Sn₃HgAg₇GdTe₄Se₈ (P1) was studied in r²SCAN+rVV10, where its bulk modulus equals 36 GPa. Nb₅C₂ (C2/c) was studied in r2SCAN, where its bulk modulus equals 221 GPa. Bi₂Y₃I₂ (R3̄m) was studied in r²SCAN+D4, where its bulk modulus equals 26 GPa. Lu2SeS2 (C2/c) was studied in r²SCAN+rVV10, where its bulk modulus equals 79 GPa.